Calculated properties

formula & space group & system & theory & remark & result \\
\hline
M'-GdTaO$_4$ & - & titanium on the gadolinium site (Ti$_{\mathrm{Gd}}$), site fraction 1/4 & DFT-r2SCAN & - & net magnetic moment of the simulation cell (spin only) 22 μ_B; highest spin moment of any atom 6.751 μ_B \\
Mg$_3$GaAlN$_4$ & Cc, no. 9 & neutral vacancy on the gallium sublattice (V$_{\mathrm{Ga}}$), 36 atoms per supercell & DFT-PBEsol & doubtful: the moment doesn't fit the electron count, so bands are partly filled on this k-mesh & net magnetic moment of the simulation cell (spin only) 2.889 μ_B; highest spin moment of any atom 0.330 μ_B \\
H$_2$MnSeO$_5$ & C2/c, no. 15 & neutral vacancy on the hydrogen sublattice (V$_{\mathrm{H}}$), 36 atoms per supercell & DFT (LDA) & not the ground state & net magnetic moment of the simulation cell (spin only) 19 μ_B; highest spin moment of any atom 4.740 μ_B \\
rock-salt YN & - & palladium on the yttrium site (Pd$_{\mathrm{Y}}$), site fraction 1/16 & DFT-PBEsol & doubtful & net magnetic moment of the simulation cell (spin only) 0.407 μ_B; highest spin moment of any atom 0.194 μ_B \\
stannite-type Cu$_2$ZnSnSe$_4$ & - & hafnium on the copper site (Hf$_{\mathrm{Cu}}$), site fraction 1/8 & DFT-r2SCAN & doubtful & net magnetic moment of the simulation cell (spin only) 1.033 μ_B \\
UNi$_4$In & F$\bar{4}$3m, no. 216 & lead on the indium site (Pb$_{\mathrm{In}}$), site fraction 1/4 & OFR2 & doubtful & net magnetic moment of the simulation cell (spin only) 3.455 μ_B \\
ordered GaSe$_{0.75}$S$_{0.25}$ & Pmc2$_1$, no. 26 & neutral vacancy on the gallium sublattice (V$_{\mathrm{Ga}}$) (site 2 of 4), 32 atoms per supercell & GAM & doubtful: the moment doesn't fit the electron count, so bands are partly filled on this k-mesh & net magnetic moment of the simulation cell (spin only) 0.630 μ_B; highest spin moment of any atom 0.136 μ_B \\
wolframite-type ScNbO$_4$ & - & tin on the niobium site (Sn$_{\mathrm{Nb}}$), site fraction 1/8 & r²SCAN+rVV10 & - & net magnetic moment of the simulation cell (spin only) 1 μ_B; highest spin moment of any atom 0.265 μ_B \\
In$_2$Ga$_4$PAs$_5$ & P3m1, no. 156 & germanium on the indium site (Ge$_{\mathrm{In}}$) (next to 1 As and 3 P), site fraction 1/8 & PBEsol+D3 & doubtful & net magnetic moment of the simulation cell (spin only) 0.257 μ_B; highest spin moment of any atom 0.039 μ_B \\
theta-Al$_2$O$_3$ & - & germanium on the aluminum site (Ge$_{\mathrm{Al}}$) (4-fold site), site fraction 1/24 & PBEsol+D3 & - & net magnetic moment of the simulation cell (spin only) 1 μ_B; highest spin moment of any atom 0.342 μ_B \\
BiAlO3 & P4mm & Ge substituting for Bi, 1 in 8 & DFT-PBEsol & doubtful: the cell isn't fully relaxed & net magnetic moment of the simulation cell (spin only) 0.926 μ_B; highest spin moment of any atom 0.178 μ_B \\
FrRb2Ag3As2 & R-3m & Si substituting for As, 1 in 8 & r²SCAN+D3(BJ) & - & net magnetic moment of the simulation cell (spin only) 1 μ_B; highest spin moment of any atom 0.191 μ_B \\
MgNiO$_3$ & R$\bar{3}$, no. 148 & neutral antisite magnesium on the nickel sublattice (Mg$_{\mathrm{Ni}}$), 40 atoms per supercell & EV93 & - & net magnetic moment of the simulation cell (spin only) 1.991 μ_B; highest spin moment of any atom 0.213 μ_B \\
ordered Si$_{1.25}$Ge$_{1.75}$N$_4$ & P1, no. 1 & neutral vacancy on the nitrogen sublattice (V$_{\mathrm{N}}$) (site 14 of 16), 28 atoms per supercell & DFT-PBEsol & doubtful & net magnetic moment of the simulation cell (spin only) 0.498 μ_B; highest spin moment of any atom 0.117 μ_B \\
S4O15I2 & P1 & Se substituting for I (site 1 of 2), 16.7% Se & r²SCAN+D3(BJ) & - & net magnetic moment of the simulation cell (spin only) 1 μ_B \\
LaPtSbO$_6$ & P312, no. 149 & neutral interstitial antimony (Sb$_{\mathrm{i}}$), 54 atoms per supercell & vdW-DF & - & net magnetic moment of the simulation cell (spin only) 1 μ_B; highest spin moment of any atom 0.239 μ_B \\
Mg$_3$V$_2$O$_8$ & Cmce, no. 64 & germanium on the vanadium site (Ge$_{\mathrm{V}}$), site fraction 1/4 & DFT-r2SCAN & - & net magnetic moment of the simulation cell (spin only) 1 μ_B; highest spin moment of any atom 0.320 μ_B \\
α-PbO2 & Pbcn & Fe substituting for Pb, 6.25% Fe & DFT-PBEsol & doubtful: the moment doesn't fit the electron count, so bands are partly filled on this k-mesh & net magnetic moment of the simulation cell (spin only) 2.972 μ_B; highest spin moment of any atom 2.029 μ_B \\
NaNiSO$_4$F & C2/c, no. 15 & lithium on the sodium site (Li$_{\mathrm{Na}}$), site fraction 1/4 & DFT-r2SCAN & not the ground state & net magnetic moment of the simulation cell (spin only) 8 μ_B; highest spin moment of any atom 1.731 μ_B \\
MnPd$_{14}$Ga & P4/mmm, no. 123 & neutral vacancy on the palladium sublattice (V$_{\mathrm{Pd}}$) (site 5 of 5), 32 atoms per supercell & DFT-PBEsol & doubtful & net magnetic moment of the simulation cell (spin only) 9.572 μ_B \\
Fr$_2$NaFeCl$_6$ & Fm$\bar{3}$m, no. 225 & neutral interstitial iron (Fe$_{\mathrm{i}}$), 30 atoms per supercell & DFT-r2SCAN & - & net magnetic moment of the simulation cell (spin only) 17 μ_B; highest spin moment of any atom 3.900 μ_B \\
K2CdGeO4 & I-4 & In substituting for Ge, 1 in 4 & DFT-PBEsol & - & net magnetic moment of the simulation cell (spin only) 1 μ_B; highest spin moment of any atom 0.146 μ_B \\
Sr2Mn2OSe2F2 & I4/mmm & P substituting for Se, 1 in 8 & DFT-HSE06 & doubtful & net magnetic moment of the simulation cell (spin only) 0.000 μ_B; highest spin moment of any atom 4.431 μ_B \\
BiTaO4 & P-1 & Pt substituting for Bi (site 2 of 2), 1 in 4 & DFT-r2SCAN & - & net magnetic moment of the simulation cell (spin only) 1 μ_B; highest spin moment of any atom 0.443 μ_B \\
Cd$_2$Hg$_3$ZnS$_6$ & P3m1, no. 156 & arsenic on the sulfur site (As$_{\mathrm{S}}$) (site 5 of 6), site fraction 1/24 & DFT (LDA) & doubtful: the moment doesn't fit the electron count, so bands are partly filled on this k-mesh & net magnetic moment of the simulation cell (spin only) 0.652 μ_B; highest spin moment of any atom 0.287 μ_B \\
BaScAgS$_2$Se & Cmcm, no. 63 & cobalt on the silver site (Co$_{\mathrm{Ag}}$), site fraction 1/6 & vdW-DF2 & - & net magnetic moment of the simulation cell (spin only) 2.004 μ_B; highest spin moment of any atom 1.614 μ_B \\
langasite-type Sr$_3$Fe$_3$Si$_2$NbO$_{14}$ & - & boron on the silicon site (B$_{\mathrm{Si}}$), site fraction 1/6 & r²SCAN+rVV10 & not the ground state & net magnetic moment of the simulation cell (spin only) 44 μ_B; highest spin moment of any atom 3.866 μ_B \\
ordered InCl$_{0.25}$I$_{0.75}$ & Cmmm, no. 65 & zinc on the indium site (Zn$_{\mathrm{In}}$) (next to 1 Cl and 5 I), site fraction 1/16 & DFT-HSE06 & - & net magnetic moment of the simulation cell (spin only) 1 μ_B; highest spin moment of any atom 0.415 μ_B \\
InAl2P3 & R3 & neutral P vacancy (site 4 of 4), 48-atom cell & DFT-r2SCAN & - & net magnetic moment of the simulation cell (spin only) 1 μ_B; highest spin moment of any atom 0.082 μ_B \\
Sc$_3$GaO$_6$ & R$\bar{3}$, no. 148 & germanium on the gallium site (Ge$_{\mathrm{Ga}}$) (site 1 of 2), site fraction 1/4 & r²SCAN+rVV10 & doubtful & net magnetic moment of the simulation cell (spin only) 0.451 μ_B; highest spin moment of any atom 0.024 μ_B \\
LaVO3 & Pnma & Cl substituting for O (5-fold site), 1 in 24 & DFT-r2SCAN & not the ground state & net magnetic moment of the simulation cell (spin only) 17 μ_B; highest spin moment of any atom 1.800 μ_B \\
TiSi$_4$C$_5$ & Cm, no. 8 & phosphorus on the carbon site (P$_{\mathrm{C}}$) (site 3 of 5), with 6.67% phosphorus & TASK & doubtful: the moment doesn't fit the electron count, so bands are partly filled on this k-mesh & net magnetic moment of the simulation cell (spin only) 0.556 μ_B; highest spin moment of any atom 0.108 μ_B \\